Calculated properties

Task: estimate the one-shot HSE06 on r2SCAN+rVV10 orbitals and geometries result for an isolated slab with 6 metal-atom layers built from bulk ferroelectric Pca21 Hf0.5Zr0.5O2 in the (010) orientation (c as the polar axis, Hf layers alternating with Zr layers, each surface carrying 2 adsorbed HF per 27 Å²) (remark: not checked against measurements; sensitive to the arrangement of H; the k-mesh can miss a band edge).
Answer: ionisation potential averaged over the two faces 8.75 eV, electron affinity χ (two-surface average) 2.89 eV and calculated band gap Eg (counting any surface states) 5.85 eV

Q: What does one-shot HSE06 on r2SCAN+rVV10 orbitals and geometries give for an isolated slab with 5 metal-atom layers built from bulk antipolar Pbca ZrO2 in the (211) orientation (Miller indices based on a 10.1 × 5.3 × 5.1 Å unit cell, relaxed in-plane lattice constants, areas taken before relaxation, unpassivated) (remark: this method missed its lab check; the k-mesh can miss a band edge)?
A: The ionization energy from the bulk VBM averaged over both surfaces is 8.18 eV.